First-principles data

Calculations on HfTaAl4 in No. 216 with WC yield a density of states within about 0.4 eV of the Fermi level of 0.461 states/eV per atom.
With r2SCAN, we obtain for Sn substituting for Ga (5-fold site) in KGa3 in F222 (1 in 18) a substitution energy of 0.65 eV.